Computed values

tetragonal La<sub>2</sub>AgAl<sub>7</sub> (P-4m2) was studied in DFT (r2SCAN), where its plasma frequency equals 2.33 eV, its rms Fermi velocity equals 4.08 ×10⁵ m/s, its resistivity times mean free path equals 40.5 ×10⁻¹⁶ Ω m², its lowest plasma frequency equals 2.06 eV, its highest plasma frequency equals 2.45 eV and its resistivity times mean free path along best axis equals 36.7 ×10⁻¹⁶ Ω m².

monoclinic La<sub>3</sub>Au<sub>3</sub>In<sub>8</sub> (C2/m) was studied in DFT (r2SCAN), where its plasma frequency equals 2.92 eV, its rms Fermi velocity equals 4.53 ×10⁵ m/s, its resistivity times mean free path equals 28.2 ×10⁻¹⁶ Ω m², its lowest plasma frequency equals 2.23 eV, its highest plasma frequency equals 3.23 eV and its resistivity times mean free path along best axis equals 22.7 ×10⁻¹⁶ Ω m².

Within DFT (r2SCAN), cubic MgTiAgAu (F-43m) is found to have a plasma frequency of 3.53 eV, a rms Fermi velocity of 3.81 ×10⁵ m/s and a resistivity times mean free path of 16.3 ×10⁻¹⁶ Ω m².

orthorhombic V<sub>6</sub>Cr<sub>5</sub>Ir (Immm) was studied in DFT (r2SCAN), where its plasma frequency equals 4.67 eV, its rms Fermi velocity equals 4.29 ×10⁵ m/s, its resistivity times mean free path equals 11.3 ×10⁻¹⁶ Ω m², its lowest plasma frequency equals 4.19 eV, its highest plasma frequency equals 5.08 eV and its resistivity times mean free path along best axis equals 9.70 ×10⁻¹⁶ Ω m².

Within r²SCAN+rVV10, orthorhombic La<sub>5</sub>RuTe<sub>2</sub> (Pbam) is found to have a plasma frequency of 1.98 eV, a rms Fermi velocity of 2.71 ×10⁵ m/s, a resistivity times mean free path of 35.8 ×10⁻¹⁶ Ω m², a lowest plasma frequency of 1.56 eV, a highest plasma frequency of 2.42 eV and a resistivity times mean free path along best axis of 24.4 ×10⁻¹⁶ Ω m².

tetragonal ZrTi<sub>2</sub>InC (P4/mmm) was studied in DFT (r2SCAN), where its plasma frequency equals 2.87 eV, its rms Fermi velocity equals 3.44 ×10⁵ m/s, its resistivity times mean free path equals 21.4 ×10⁻¹⁶ Ω m², its lowest plasma frequency equals 2.85 eV, its highest plasma frequency equals 2.91 eV and its resistivity times mean free path along best axis equals 21.0 ×10⁻¹⁶ Ω m².

Within DFT (r2SCAN), monoclinic La<sub>2</sub>PdCu<sub>6</sub>Al<sub>3</sub> (P2/m) is found to have a plasma frequency of 4.17 eV, a rms Fermi velocity of 4.92 ×10⁵ m/s, a resistivity times mean free path of 15.0 ×10⁻¹⁶ Ω m², a lowest plasma frequency of 3.51 eV, a highest plasma frequency of 4.91 eV and a resistivity times mean free path along best axis of 11.2 ×10⁻¹⁶ Ω m².

tetragonal ordered Ga<sub>0.2</sub>Al<sub>0.8</sub> (I4/mmm) was studied in DFT (r2SCAN), where its plasma frequency equals 11.49 eV, its rms Fermi velocity equals 15.1 ×10⁵ m/s, its resistivity times mean free path equals 5.96 ×10⁻¹⁶ Ω m², its lowest plasma frequency equals 11.40 eV, its highest plasma frequency equals 11.54 eV and its resistivity times mean free path along best axis equals 5.91 ×10⁻¹⁶ Ω m².

hexagonal Ca<sub>3</sub>IrGa<sub>3</sub>Ge<sub>2</sub> (P-62m) was studied in DFT (r2SCAN), where its plasma frequency equals 3.75 eV, its rms Fermi velocity equals 3.99 ×10⁵ m/s, its resistivity times mean free path equals 16.9 ×10⁻¹⁶ Ω m², its lowest plasma frequency equals 3.06 eV, its highest plasma frequency equals 4.05 eV and its resistivity times mean free path along best axis equals 15.6 ×10⁻¹⁶ Ω m².

Within DFT (r2SCAN), tetragonal SrIr<sub>4</sub>Ge<sub>6</sub> (I-42m) is found to have a plasma frequency of 3.00 eV, a rms Fermi velocity of 6.24 ×10⁵ m/s, a resistivity times mean free path of 36.0 ×10⁻¹⁶ Ω m², a lowest plasma frequency of 1.16 eV, a highest plasma frequency of 3.58 eV and a resistivity times mean free path along best axis of 25.4 ×10⁻¹⁶ Ω m².

Within DFT (r2SCAN), TaFe5 (Cmmm) is found to have a plasma frequency of 4.55 eV, a rms Fermi velocity of 4.48 ×10⁵ m/s, a resistivity times mean free path of 11.5 ×10⁻¹⁶ Ω m², a lowest plasma frequency of 3.86 eV, a highest plasma frequency of 5.11 eV and a resistivity times mean free path along best axis of 9.89 ×10⁻¹⁶ Ω m².

Within DFT (r2SCAN), tetragonal YHf<sub>2</sub>Pt<sub>2</sub> (I4/mmm) is found to have a plasma frequency of 4.02 eV, a rms Fermi velocity of 4.65 ×10⁵ m/s, a resistivity times mean free path of 14.9 ×10⁻¹⁶ Ω m², a lowest plasma frequency of 3.82 eV, a highest plasma frequency of 4.38 eV and a resistivity times mean free path along best axis of 12.3 ×10⁻¹⁶ Ω m².

Within DFT (r2SCAN), VNi4Ga3 (P4/mmm) is found to have a plasma frequency of 4.49 eV, a rms Fermi velocity of 4.13 ×10⁵ m/s, a resistivity times mean free path of 10.8 ×10⁻¹⁶ Ω m², a lowest plasma frequency of 3.45 eV, a highest plasma frequency of 4.93 eV and a resistivity times mean free path along best axis of 8.93 ×10⁻¹⁶ Ω m².

monoclinic La<sub>8</sub>Co<sub>3</sub>Ag<sub>2</sub> (P2/m) was studied in DFT (r2SCAN), where its plasma frequency equals 1.94 eV, its rms Fermi velocity equals 2.22 ×10⁵ m/s, its resistivity times mean free path equals 31.4 ×10⁻¹⁶ Ω m², its lowest plasma frequency equals 1.61 eV, its highest plasma frequency equals 2.35 eV and its resistivity times mean free path along best axis equals 22.3 ×10⁻¹⁶ Ω m².

Within DFT (r2SCAN), Sc2Co2Sn (Cmmm) is found to have a plasma frequency of 4.43 eV, a rms Fermi velocity of 5.59 ×10⁵ m/s, a resistivity times mean free path of 15.1 ×10⁻¹⁶ Ω m², a lowest plasma frequency of 2.67 eV, a highest plasma frequency of 5.20 eV and a resistivity times mean free path along best axis of 10.7 ×10⁻¹⁶ Ω m².

cubic Zn<sub>2</sub>Ga (Fd-3m) was studied in DFT (r2SCAN), where its plasma frequency equals 10.13 eV, its rms Fermi velocity equals 14.5 ×10⁵ m/s and its resistivity times mean free path equals 7.27 ×10⁻¹⁶ Ω m².

tetragonal Na<sub>5</sub>Co<sub>2</sub>S<sub>5</sub> (I4mm) was studied in DFT (r2SCAN), where its plasma frequency equals 1.29 eV, its rms Fermi velocity equals 2.78 ×10⁵ m/s, its resistivity times mean free path equals 82.6 ×10⁻¹⁶ Ω m², its lowest plasma frequency equals 0.19 eV, its highest plasma frequency equals 2.22 eV and its resistivity times mean free path along best axis equals 28.1 ×10⁻¹⁶ Ω m².

cubic Mg<sub>2</sub>Rh<sub>6</sub>N (Fm-3m) was studied in DFT (r2SCAN), where its plasma frequency equals 4.70 eV, its rms Fermi velocity equals 4.08 ×10⁵ m/s and its resistivity times mean free path equals 9.50 ×10⁻¹⁶ Ω m².

hexagonal La<sub>3</sub>NiIr<sub>2</sub>Zn<sub>3</sub> (P-62m) was studied in DFT (r2SCAN), where its plasma frequency equals 3.46 eV, its rms Fermi velocity equals 3.96 ×10⁵ m/s, its resistivity times mean free path equals 17.9 ×10⁻¹⁶ Ω m², its lowest plasma frequency equals 3.25 eV, its highest plasma frequency equals 3.84 eV and its resistivity times mean free path along best axis equals 13.5 ×10⁻¹⁶ Ω m².

rhombohedral Rb<sub>4</sub>NaCe<sub>3</sub>S<sub>8</sub> (R-3m) was studied in r²SCAN+rVV10, where its plasma frequency equals 0.11 eV, its rms Fermi velocity equals 0.10 ×10⁵ m/s, its resistivity times mean free path equals 446 ×10⁻¹⁶ Ω m², its lowest plasma frequency equals 0.02 eV, its highest plasma frequency equals 0.14 eV and its resistivity times mean free path along best axis equals 305 ×10⁻¹⁶ Ω m².

Within DFT (r2SCAN), Ta7W (R-3m) is found to have a plasma frequency of 7.52 eV, a rms Fermi velocity of 5.92 ×10⁵ m/s and a resistivity times mean free path of 5.38 ×10⁻¹⁶ Ω m².

orthorhombic Y<sub>3</sub>Fe<sub>2</sub>Si<sub>3</sub> (Cmcm) was studied in DFT (r2SCAN), where its plasma frequency equals 1.76 eV, its rms Fermi velocity equals 2.48 ×10⁵ m/s, its resistivity times mean free path equals 41.0 ×10⁻¹⁶ Ω m², its lowest plasma frequency equals 0.82 eV, its highest plasma frequency equals 2.19 eV and its resistivity times mean free path along best axis equals 27.3 ×10⁻¹⁶ Ω m².

Within DFT (r2SCAN), orthorhombic V<sub>12</sub>PtSi<sub>3</sub> (Pmmm) is found to have a plasma frequency of 2.34 eV, a rms Fermi velocity of 1.68 ×10⁵ m/s, a resistivity times mean free path of 17.1 ×10⁻¹⁶ Ω m², a lowest plasma frequency of 2.24 eV, a highest plasma frequency of 2.44 eV and a resistivity times mean free path along best axis of 16.8 ×10⁻¹⁶ Ω m².

orthorhombic Cr<sub>13</sub>Mn<sub>3</sub> (Amm2) was studied in DFT (r2SCAN), where its plasma frequency equals 2.90 eV, its rms Fermi velocity equals 3.26 ×10⁵ m/s, its resistivity times mean free path equals 20.2 ×10⁻¹⁶ Ω m², its lowest plasma frequency equals 2.63 eV, its highest plasma frequency equals 3.04 eV and its resistivity times mean free path along best axis equals 18.9 ×10⁻¹⁶ Ω m².

RhBi2 (C2/m) was studied in r²SCAN+rVV10, where its plasma frequency equals 4.32 eV, its rms Fermi velocity equals 6.01 ×10⁵ m/s, its resistivity times mean free path equals 16.8 ×10⁻¹⁶ Ω m², its lowest plasma frequency equals 3.71 eV, its highest plasma frequency equals 4.76 eV and its resistivity times mean free path along best axis equals 14.0 ×10⁻¹⁶ Ω m².

cubic Sn<sub>4</sub>BiSb<sub>3</sub> (Pm-3m) was studied in r²SCAN+rVV10, where its plasma frequency equals 8.58 eV, its rms Fermi velocity equals 13.9 ×10⁵ m/s and its resistivity times mean free path equals 9.89 ×10⁻¹⁶ Ω m².

hexagonal Hf<sub>5</sub>Zr (P-62m) was studied in DFT (r2SCAN), where its plasma frequency equals 3.84 eV, its rms Fermi velocity equals 4.50 ×10⁵ m/s, its resistivity times mean free path equals 15.6 ×10⁻¹⁶ Ω m², its lowest plasma frequency equals 3.73 eV, its highest plasma frequency equals 4.06 eV and its resistivity times mean free path along best axis equals 12.9 ×10⁻¹⁶ Ω m².

tetragonal CaSc<sub>2</sub>Mg<sub>3</sub> (P4/mmm) was studied in DFT (r2SCAN), where its plasma frequency equals 3.31 eV, its rms Fermi velocity equals 3.92 ×10⁵ m/s, its resistivity times mean free path equals 18.6 ×10⁻¹⁶ Ω m², its lowest plasma frequency equals 3.12 eV, its highest plasma frequency equals 3.39 eV and its resistivity times mean free path along best axis equals 17.6 ×10⁻¹⁶ Ω m².

Fe3Te2 (Ibam) was studied in r²SCAN+rVV10, where its plasma frequency equals 2.47 eV, its rms Fermi velocity equals 3.24 ×10⁵ m/s, its resistivity times mean free path equals 28.5 ×10⁻¹⁶ Ω m², its lowest plasma frequency equals 0.45 eV, its highest plasma frequency equals 3.04 eV and its resistivity times mean free path along best axis equals 18.9 ×10⁻¹⁶ Ω m².

Within DFT (r2SCAN), tetragonal Ca<sub>2</sub>Rh<sub>3</sub>ZnGe<sub>4</sub> (P-4m2) is found to have a plasma frequency of 4.57 eV, a rms Fermi velocity of 4.95 ×10⁵ m/s, a resistivity times mean free path of 12.1 ×10⁻¹⁶ Ω m², a lowest plasma frequency of 3.31 eV, a highest plasma frequency of 5.08 eV and a resistivity times mean free path along best axis of 9.88 ×10⁻¹⁶ Ω m².

Within DFT (r2SCAN), BaCa5Zn4 (P4/mmm) is found to have a plasma frequency of 4.27 eV, a rms Fermi velocity of 5.46 ×10⁵ m/s, a resistivity times mean free path of 16.1 ×10⁻¹⁶ Ω m², a lowest plasma frequency of 3.16 eV, a highest plasma frequency of 4.73 eV and a resistivity times mean free path along best axis of 13.5 ×10⁻¹⁶ Ω m².

Within DFT (r2SCAN), tetragonal YbRuIrSi<sub>2</sub> (I-4m2) is found to have a plasma frequency of 3.75 eV, a rms Fermi velocity of 3.37 ×10⁵ m/s, a resistivity times mean free path of 15.7 ×10⁻¹⁶ Ω m², a lowest plasma frequency of 3.47 eV, a highest plasma frequency of 4.24 eV and a resistivity times mean free path along best axis of 11.9 ×10⁻¹⁶ Ω m².